Calculated properties

amorphous InGaZnO4, Ga atom (bonded to 4 O; to 5 O without the defect; 2.16 Å from the defect) at an O vacancy holding one H (charge +1; as H on metal; the missing O was bonded to 1 In, 2 Ga and 1 Zn; nearest metals Zn at 2.0 Å, Ga at 2.2 Å, In at 2.3 Å, Zn at 3.3 Å and Ga at 3.4 Å)
functional: r²SCAN
remark: not checked against measurements; a learned potential made the glass; includes a lasting rearrangement of the glass; without the cell's charged background, about 0.2 eV higher per unit of positive charge; with the core hole its sign may differ
ΔE_B(Ga 1s, initial state) with respect to the pristine-film Ga average: 0.52 eV
Ga 1s binding energy shift without final-state effects, relative to the same atom in the absence of the defect: 0.20 eV